Compound	Symmetry	Theory	Result	experimental value
MoSi2-type Au2Al	-	r2SCAN	formation enthalpy -0.3 eV atom⁻¹	Au2Al (γ): formation enthalpy -104.7 kJ/mol
cubic perovskite BaTiO3	-	PBEsol	density 6.122 g/cm^3; mean nearest-neighbor separation 2.157 angstrom; unit-cell edge length a 3.984 angstrom; average distance d_avg from Ba to the 12 nearest atoms 2.817 angstrom	density 6.02 g/cm³ (cubic), a = 3.98 Å (E2_1 (perovskite type), listed as cubic, diffraction)
wurtzite InAs	P63mc	PBEsol	unit-cell edge length a 4.295 angstrom; lattice parameter c 7.058 angstrom	a = 4.274 Å (wurtzite)
Ti2RuAl	P4/mmm	MACE-MPA-0 (machine-learned potential)	atomic volume 15 Å^3/atom	-